r²SCAN+rVV10 predicts that AlOCl/ZrS$_{2}$ bilayer has a binding energy of 11.4 meV/Å², a spacing of 3.34 Å and an interface dipole of -0.0809 eV.
r²SCAN+rVV10 predicts that polar orthorhombic ZrO2 (100) on cubic Rb2PtCl6 (100) has a work of separation of 0.295 J/m², a shortest distance across of 2.88 Å and an interface dipole of 1.15 eV.
r²SCAN+rVV10 with HSE06 band edges predicts that Ia-3 In2O3(100) on P-421m AgYTe2(001) has a valence offset (film less substrate) of -3.18 eV and a conduction offset (film less substrate) of -2.02 eV.
r²SCAN+rVV10 predicts that Sr$_{2}$TiO$_{4}$(001) (I4/mmm) with a V(100) (Im-3m) overlayer (remark: this method failed a lab check: work of separation) has a work of separation of 1.61 J/m².
r²SCAN+rVV10 gives R-3m YOF(0001) on Imma Ca3GeO(110) a work of separation of 1.46 J/m², a shortest distance across of 2.13 Å and an interface dipole of -1.42 eV.
r²SCAN+rVV10 with HSE06 band edges gives ZnTe(110) (F-43m) on top of ZnIn$_{2}$Te$_{4}$(100) (I-4) a valence offset (film less substrate) of 0.655 eV and a conduction offset (film less substrate) of 1.24 eV.
r²SCAN+rVV10 with HSE06 band edges gives the ZrSi$_{2}$(010) (Cmcm)/ZnGeO$_{3}$(0001) (R-3) interface (remark: this method failed a lab check: a barrier's change between two metals on one substrate) an electron barrier of 0.132 eV and a hole barrier of 4.33 eV.
r²SCAN+rVV10 predicts that the V(110)/ML GaSe junction (remark: the sheet didn't stay whole) has a unrelaxed work of separation of 3.64 J/m², a spacing of 2.02 Å, a work function of the contact of 5.06 eV and a change of vacuum level on adding the sheet of -0.194 eV.
r²SCAN+rVV10 gives CaF$_{2}$(111) (Fm-3m) with a MgV$_{2}$O$_{6}$(001) (C2/m) overlayer a work of separation of 0.368 J/m², a shortest distance across of 2.04 Å and an interface dipole of 0.758 eV.
r²SCAN+rVV10 predicts that I4/mmm In(101) on P21/m MoTe2(001), fit 2 has a work of separation of 0.511 J/m², a shortest distance across of 3.16 Å and a contact potential of -0.731 eV.
r²SCAN+rVV10 with HSE06 band edges gives P-3m1 Tm2O2S(0001) on P63mc ZnO(0001)A (remark: 4f levels left out) a valence offset (film less substrate) of 0.704 eV and a conduction offset (film less substrate) of 2.31 eV.
r²SCAN+rVV10 gives Im-3m Nb(110) on C2/c SrGa4O7(001) (remark: this method failed a lab check: work of separation) a work of separation of 2.56 J/m².
r²SCAN+rVV10 with HSE06 band edges predicts that the Cr$_{3}$C(010) (Pnma)/Be$_{2}$C(111) (Fm-3m) interface (remark: this method failed a lab check: a barrier's change between two metals on one substrate) has an electron barrier of 0.891 eV and a hole barrier of 1.02 eV.
r²SCAN+rVV10 with HSE06 band edges predicts that InS(010) (Pnnm) on top of CdTe(110) (F-43m) has a valence offset (film less substrate) of -0.374 eV and a conduction offset (film less substrate) of 0.223 eV.
r²SCAN with HSE06 band edges predicts that the Zr$_{3}$Ni–a-ZrO$_{2}$ interface (remark: a learned potential made the glass; doubtful) has a hole barrier of 4.23 eV.
r²SCAN+rVV10 with HSE06 band edges gives ZrO$_{2}$(11-1) (P2$_{1}$/c) on top of Sr$_{4}$P$_{2}$O(001) (I4/mmm) a valence offset (film less substrate) of -3.35 eV and a conduction offset (film less substrate) of -0.0563 eV.
r²SCAN+rVV10 predicts that CdCN$_{2}$(01-12) (R-3m) with a GaN(11-20) (P6$_{3}$mc) overlayer has a work of separation of 0.799 J/m², a shortest distance across of 2.01 Å and an interface dipole of 0.650 eV.
r²SCAN+rVV10 predicts that P63/mmc AlTi4N3(0001) on Pnma Sb2Se3(101) (remark: this method failed a lab check: work of separation) has a work of separation of 2.98 J/m².
r²SCAN+rVV10 predicts that LaAlO$_{3}$(0001) (R-3c) with a La$_{4}$Ti$_{3}$O$_{12}$(0001) (R-3) overlayer has a work of separation of 1.62 J/m², a shortest distance across of 2.33 Å and an interface dipole of -0.735 eV.
r²SCAN+rVV10 with HSE06 band edges predicts that Pbam Pb3O4(100) on P-3m1 CaZn2As2(0001) has a valence offset (film less substrate) of -1.55 eV and a conduction offset (film less substrate) of -1.03 eV.
HSE06 + SOC predicts that the Ga$_{0.0625}$In$_{0.9375}$As/InP$_{0.6875}$As$_{0.3125}$ interface (substrate: InP$_{0.9375}$Sb$_{0.0625}$(001)) has an electron barrier from the first layer into the second of 0.320 eV, a hole barrier from the first layer into the second of 0.351 eV, a calculated first layer's gap of 0.342 eV and a calculated second layer's gap of 1.01 eV.
r²SCAN+rVV10 with HSE06 band edges predicts that Cu$_{2}$SiS$_{3}$(010) (Cc) on top of MgTe$_{2}$(110) (Pa-3) has a valence offset (film less substrate) of -0.331 eV and a conduction offset (film less substrate) of 0.433 eV.
r²SCAN+rVV10 with HSE06 band edges gives CuAlO$_{2}$(10-10) (P6$_{3}$/mmc) on top of CuInSe$_{2}$(110) (I-42d) a valence offset (film less substrate) of -1.23 eV and a conduction offset (film less substrate) of 1.53 eV.
r²SCAN+rVV10 predicts that I4/mmm Rb2HgO2(101) on C2/c BiVO4(110) has a work of separation of 0.530 J/m², a shortest distance across of 2.28 Å and an interface dipole of -2.06 eV.
r²SCAN+rVV10 gives Ag$_{2}$SiS$_{3}$(10-1) (P2$_{1}$/c) with a Nd(0001) (P6$_{3}$/mmc) overlayer a shortest distance across of 2.69 Å and an interface dipole of -1.33 eV.
r²SCAN+rVV10 with HSE06 band edges gives As$_{2}$Te$_{3}$(100) (C2/m) on top of CdS(10-10) (P6$_{3}$mc) a valence offset (film less substrate) of 1.53 eV and a conduction offset (film less substrate) of 0.00363 eV.
r²SCAN+rVV10 gives K$_{2}$Pt(110) (Fm-3m) with a Si(110) (Fd-3m) overlayer, fit 2 a work of separation of 1.72 J/m², a shortest distance across of 2.36 Å and an interface dipole of 3.17 eV.
r²SCAN+rVV10 with HSE06 band edges predicts that P42/mnm GeO2(100) on Pm-3m BaZrO3(100) has a valence offset (film less substrate) of -0.147 eV and a conduction offset (film less substrate) of -1.08 eV.
r²SCAN+rVV10 gives FeSe$_{2}$(001) (Pnnm) with an Au$_{2}$O$_{3}$(010) (Fdd2) overlayer a work of separation of 1.93 J/m², a shortest distance across of 1.77 Å and an interface dipole of 1.45 eV.
r²SCAN+rVV10 with HSE06 band edges predicts that LiZnP(110) (F-43m) on top of MgAl$_{2}$O$_{4}$(110) (Fd-3m) has a valence offset (film less substrate) of 3.88 eV and a conduction offset (film less substrate) of -1.54 eV.
r²SCAN+rVV10 predicts that Fm-3m Ag(111) on R-3m RbLuSe2(10-14) (remark: this method failed a lab check: work of separation) has a work of separation of 0.712 J/m².
r²SCAN with HSE06 band edges gives a La contact to InAlAs$_{2}$(110) (remark: this method failed a lab check: a barrier's change between two contacts on one III–V crystal; this method failed a lab check: a barrier's change between two nitrides or other such compounds on Si or Ge) an electron barrier of 0.406 eV and a hole barrier of 0.954 eV.